First-principles data

tetragonal Zr2SnSiO8 in I-4m2, No. 119, (001) biaxial strain, ε∥ = +2%, ε⊥ = 0 | PBEsol | mean electron effective mass: 0.71 electron masses
cubic BaHfMoO6 in F-43m, No. 216 | PBE (remark: doubtful) | mean electron effective mass: 0.52 electron masses
Rb2S3 in Cmc21, -0.5% biaxial strain in the (100) plane | PBE | mean electron effective mass: 0.65 electron masses
monoclinic Sc2Sb2Se3Te3 in Cm, No. 8 | r2SCAN+rVV10 (remark: doubtful) | mean electron effective mass: 1.13 electron masses